Simulation summary

MgBe₅N₄ (R3m); r2SCAN; atomic volume 7 Å^3/atom
La2Yb2Te5 (Cmcm); r2SCAN; atomic volume 35 Å^3/atom
HfTa₂Sn₃ (Fmmm); r2SCAN; atomic volume 21 Å^3/atom
BaMnNbO5 (P-1); r2SCAN+U; atomic volume 14 Å^3/atom